First-principles data

PBE0-D3(BJ)//ωB97X-D3(BJ) gives the gas-phase ion-pair formation e⁻ + 1,4-C6H4(NH2)2 → C6H7N2⁺ (SMILES [NH]c1ccc(N)cc1) + H⁻ + e⁻ (parent molecule: 1,4-diaminobenzene) (remark: not checked against measurements) a thermochemical threshold energy at 0 K of 9.69 eV. ωB97M-V//ωB97X-D3(BJ) predicts that the gas-phase electron-impact dissociative ionization e + MoF3Cl → MoF2Cl⁺ + F + 2e (remark: not checked against measurements) has a thermochemical threshold energy at 0 K of 13.82 eV. ωB97M-V//ωB97X-D3(BJ) gives the gas-phase dissociative ionization e⁻ + GeH2(py) → GeH2⁺ (as loosely held pieces) + pyridine + 2 e⁻ (py: pyridine) (remark: not checked against measurements) a thermochemical threshold energy at 0 K of 9.75 eV. B2GP-PLYP-D3(BJ)//ωB97X-D3(BJ) predicts that dissociative electron attachment to gas-phase RuH(PF3)3 yielding Ru(PF3)3⁻ + H (remark: not checked against measurements) has a thermochemical threshold energy at 0 K of -0.06 eV. r2SCAN-D4//ωB97X-D3(BJ) gives the gas-phase dissociative electron attachment e⁻ + Sn(allyl)Me3 → SnMe3⁻ + allyl (remark: not checked against measurements) a thermochemical threshold energy at 0 K of 0.50 eV. CCSD(T)//ωB97X-D3(BJ) gives dissociative electron attachment to gas-phase FeF yielding F⁻ and Fe (remark: not checked against measurements; a ground state's spin is unsure) a thermochemical threshold energy at 0 K of 1.36 eV. ωB97M-V//ωB97X-D3(BJ) gives the polar dissociation of an isolated V(CF3)Cl3 molecule by electron impact to isomerized V(CF3)Cl2⁺ and Cl⁻ (remark: not checked against measurements) a thermochemical threshold energy at 0 K of 7.66 eV. PBE0-D3(BJ)//ωB97X-D3(BJ) gives the gas-phase dissociative electron attachment e⁻ + NiOI → NiO + I⁻ (remark: not checked against measurements) a thermochemical threshold energy at 0 K of -0.48 eV. CCSD(T)//ωB97X-D3(BJ) gives dissociative electron capture by gaseous WO2I2 to give WO2I + I⁻ (remark: not checked against measurements; some of this molecule's thresholds have a large triples correction) a thermochemical threshold energy at 0 K of 0.25 eV. PBE0-D3(BJ)//ωB97X-D3(BJ) predicts that the gas-phase dissociative electron attachment e⁻ + ZnCl(OEt) → ZnCl⁻ + OEt (remark: not checked against measurements; a structure keeps a stray imaginary mode) has a thermochemical threshold energy at 0 K of 1.22 eV. B2GP-PLYP-D3(BJ)//ωB97X-D3(BJ) predicts that the gas-phase dissociative ionization e⁻ + SiCpMe2 → SiCpMe + CH3⁺ + 2 e⁻ (remark: not checked against measurements) has a thermochemical threshold energy at 0 K of 11.87 eV. B2GP-PLYP-D3(BJ)//ωB97X-D3(BJ) gives the gas-phase dissociative ionization e⁻ + Hdmae → dmae + H⁺ + 2 e⁻ (parent molecule: 2-dimethylaminoethanol, dmae: 2-dimethylaminoethoxyl radical) (remark: this method's mean absolute error is over its lab check's limit) a thermochemical threshold energy at 0 K of 18.00 eV. CCSD(T)//ωB97X-D3(BJ) gives the gas-phase ion-pair formation e⁻ + SiF(NHMe) → Si(NHMe)⁺ + F⁻ + e⁻ (remark: not checked against measurements) a thermochemical threshold energy at 0 K of 9.60 eV. CCSD(T)//ωB97X-D3(BJ) gives dissociative electron attachment to gas-phase CFBr3 yielding CFBr2⁻ + Br (remark: not checked against measurements) a thermochemical threshold energy at 0 K of 0.12 eV. r2SCAN-D4//ωB97X-D3(BJ) gives the gas-phase ion-pair formation e⁻ + 4-ClC6H4NH2 → C6H5ClN⁺ (SMILES [NH]c1ccc(Cl)cc1) + H⁻ + e⁻ (parent molecule: 4-chloroaniline) (remark: not checked against measurements) a thermochemical threshold energy at 0 K of 10.96 eV. B2GP-PLYP-D3(BJ)//ωB97X-D3(BJ) gives the gas-phase dissociative ionization e⁻ + IrMeF3 → IrMeF2 + F⁺ + 2 e⁻ (remark: not checked against measurements; a ground state's spin is unsure) a thermochemical threshold energy at 0 K of 20.01 eV. PBE0-D3(BJ)//ωB97X-D3(BJ) predicts that the gas-phase dissociative electron attachment e⁻ + InCl2(NMe2) → InCl2 + NMe2⁻ (remark: not checked against measurements) has a thermochemical threshold energy at 0 K of 1.80 eV. B2GP-PLYP-D3(BJ)//ωB97X-D3(BJ) gives the gas-phase electron-impact dissociative ionization e + ScCl3(PH3) → ScCl2(PH3)⁺ + Cl + 2e (remark: not checked against measurements) a thermochemical threshold energy at 0 K of 11.57 eV. r2SCAN-D4//ωB97X-D3(BJ) predicts that the gas-phase dissociative electron attachment e⁻ + 1,4-C6H4(NH2)2 → C6H7N2 (SMILES [NH]c1ccc(N)cc1) + H⁻ (parent molecule: 1,4-diaminobenzene) (remark: not checked against measurements) has a thermochemical threshold energy at 0 K of 2.77 eV. PBE0-D3(BJ)//ωB97X-D3(BJ) predicts that dissociative electron capture by gaseous CrF5 to give CrF4 + F⁻ (remark: not checked against measurements) has a thermochemical threshold energy at 0 K of -2.08 eV. PBE0-D3(BJ)//ωB97X-D3(BJ) predicts that the gas-phase dissociative ionization e⁻ + PtF → Pt⁺ + F + 2 e⁻ (remark: not checked against measurements; includes a large, rough spin-orbit shift) has a thermochemical threshold energy at 0 K of 12.42 eV. ωB97M-V//ωB97X-D3(BJ) gives the gas-phase dissociative ionization e⁻ + GaMe2(NCO) → GaMe(NCO) + CH3⁺ + 2 e⁻ (remark: not checked against measurements) a thermochemical threshold energy at 0 K of 12.96 eV. B2GP-PLYP-D3(BJ)//ωB97X-D3(BJ) predicts that the reaction HfF4(OH2)(g) + e⁻ → HfF4⁺(g) + H2O(g) + 2e⁻ (remark: not checked against measurements) has a thermochemical threshold energy at 0 K of 15.01 eV. ωB97M-V//ωB97X-D3(BJ) gives dissociative electron capture by gaseous CoFCl2 to give CoCl2 + F⁻ (remark: not checked against measurements) a thermochemical threshold energy at 0 K of -0.70 eV.